ωB97M-V/SMD//B3LYP-D4 gives the first intermediate in the aqueous cleavage of the Ge-N bond of GeF3-NHGe(OH)3 (a cluster model of the oxidised surface of a nitride of Ge) by acid hydrolysis with H3O⁺ (3 further explicit waters, etchant at 1 mol/L, associative path; at this point: adduct) a WBI of the Ge–N bond to the leaving group of 0.83, a charge of the central Ge in Knizia's intrinsic atomic orbital scheme of 1.86 e, an IAO-derived partial atomic charge on the N being displaced of -1.10 e and a Wiberg index of the Ge–O bond just formed of 0.44.